According to rev-vdW-DF2, an adatom of vanadium on free-standing monolayer 2H-WS2 (remark: not checked against measurements) has a neutral defect formation energy referenced to bcc V of 3.34 eV.